Si2N2O (Cmc21), N on O's site, charge 0, spin 1/2, about Cs symmetry, nucleus: Si with 1 O at 1.62 Å and 3 N at 1.72 Å, 4.17 Å from the atom with the most spin, mean of 2 alike; HSE06 (remark: the isotropic part lacks core polarization); ²⁹Si a_iso -4.50 MHz; ²⁹Si dipolar hyperfine coupling T (A∥ = a_iso + 2T) -0.64 MHz